| compound | space group | method | Re(ε) at 633 nm | optical dielectric constant (imaginary part, 633 nm) |
|---|---|---|---|---|
| orthorhombic LiRuO4 | Cmcm | r²SCAN | 6.4 | 0.14 |